Simulation summary

Compound	Space group	Case	Theory	Remark	Result	experiment
TiTaVC3	P3m1, trigonal	-	LDA (VWN)	-	density of states at the Fermi energy 0.335 states/eV per atom	-
Zr2PbBaO6	P4/mmm, tetragonal	-	GGA-PBEsol	-	average volume per atom 14.5 Å³/atom	-
ordered Sc0.25Ga0.25Al0.5N	Pm, monoclinic	under biaxial strain of +1.5% in the (010) plane	r²SCAN	doubtful	hole effective mass (harmonic mean over directions) 1.387 m₀	-
NbW2Mo2Si10	Fmmm	-	GGA-PBEsol	-	lattice parameter a 4.540 Å; length of lattice vector b 7.887 Å; length of lattice vector c 22.68 Å; crystal density 7.633 g cm⁻³; ⟨dNN⟩ 2.608 Å; shortest Mo–X distance (X in the first shell) 2.599 Å	-
VS2	P-3m1	-	DFT-LDA	-	average volume per atom 15.5 Å³/atom	-
AlN	Fm-3m, cubic	1.5 GPa	GGA-PBEsol	-	lattice parameter a 4.037 Å; crystal density 4.137 g cm⁻³; ⟨dNN⟩ 2.019 Å; shortest N–X distance (X in the first shell) 2.019 Å; maximum distance from N to its first-shell neighbors 2.019 Å; relative volume variation -0.558 %	AlN (P63mc) at ambient pressure: density 3.3 g/cm³ (ceramic, 99% purity); AlN (rocksalt, Fm-3m) at ambient pressure: a = 4.04 Å
Mg4H7F	Amm2, orthorhombic	uniaxial strain ∥ [010]: -1.5%, transverse dimensions constant	GGA-PBEsol	without LO-TO splitting	top zone-centre optical mode 1502 cm^-1	-
Pt3TeS2Se3	-	nanosheet, -1% in-plane biaxial strain	PBE0@PBE	-	conduction band minimum below the vacuum level 3.83 eV	-
Zr	Ibam	-	SCAN	-	electronic density of states near the Fermi level (within about 0.2 eV) 1.029 states/eV per atom	-
Ru3NbO8	Cmmm, orthorhombic	-	GGA-PBE	-	electronic density of states near the Fermi level (within about 0.4 eV) 0.538 states/eV per atom	-
yavapaiite-type MoBaP2O8	-	under biaxial strain of +1% in the (001) plane	PET-OMat-S (machine-learned potential)	-	strain energy per atom 1.186 meV atom⁻¹; mean biaxial stress (tension positive) 1.262 GPa	-
AlGaBAs3	C2221, orthorhombic	-	GGA-PBE	-	computed bandgap energy 1.12 eV	-
TeSi3O8	C2, monoclinic	-	MACE-MPA-0 (machine-learned potential)	-	lowest zone-centre optic mode frequency (negative when imaginary) -43.47 cm^-1	-
MoMn6Ca4O16	Fmm2, orthorhombic	-	r²SCAN	-	highest spin magnetic moment among all atomic sites 3.540 Bohr magnetons	-
Pb3RbCs2I9	P-3m1, trigonal	-	DFT-LDA	-	average volume per atom 46.2 Å³/atom	-
NdNaS2	R-3m, rhombohedral	under biaxial strain of -1% in the (0001) plane	GGA-PBE	-	lowest zone-centre optic mode frequency (negative when imaginary) 110.9 cm^-1	-